Q: What does HSE give for a near-interfacial V_Si center in a Si₄O₅N₂-on-Si(001) stack (1.8 Å into the Si from interface 2, Si coordination 4) (remark: one site in one model; includes a wider rearrangement of the stack; not converged with the cell's size; this method missed its lab check; includes rebonding)?
A: The vertical level above valence band of Si (charge -1 to 0) is 0.47 eV, the relaxation energy after the vertical transition (charge -1 to 0) is 0.39 eV and the mass-weighted displacement ΔQ between the charge states (0/-1) is 12.9 amu^½ Å.

Task: estimate the HSE result for a Si dangling bond backed by two O and one Si near the SiO₂/Si(001) interface (model 2) (depth in a-SiO₂ = 0.9 Å, relative to interface 1) (remark: one site in one model; one charge is only metastable; the defect moves or rebonds away from this site; a nearby site is lower; a lower state of another sort isn't counted; this method missed its lab check; includes rebonding).
Answer: vertical level above valence band of Si (charge +1 to 0) 0.31 eV, vertical level above valence band of Si (charge 0 to +1) -0.26 eV and mass-weighted displacement ΔQ between the charge states (+1/0) 10.4 amu^½ Å

Q: What does HSE give for nitrogen vacancy near the Si₃N₄/Si(111) interface (interface 2, depth 1.2 Å into a-Si₃N₄, 3 silicon neighbors) (remark: one site in one model; this method missed its lab check)?
A: The vertical level above valence band of Si (charge 0 to -1) is 1.24 eV, the relaxation energy after the vertical transition (charge 0 to -1) is 0.23 eV, the vertical level above valence band of Si (charge -1 to 0) is 0.77 eV, the relaxation energy after the vertical transition (charge -1 to 0) is 0.24 eV and the mass-weighted displacement ΔQ between the charge states (0/-1) is 1.5 amu^½ Å.

Task: estimate the HSE result for an O vacancy near the interface of HfO₂/SiO₂ on the Si(110) substrate (4.8 Å from interface 2 (first SiO₂/HfO₂ interface), on the a-HfO₂ side, 3 Hf in the site's coordination shell) (remark: one site in one model; not converged with the cell's size; a lower structure may be missing; this method missed its lab check; includes rebonding).
Answer: vertical level above valence band of Si (charge +2 to +1) 2.29 eV, relaxation energy after the vertical transition (charge +2 to +1) 1.37 eV and mass-weighted displacement ΔQ between the charge states (+2/+1) 34.4 amu^½ Å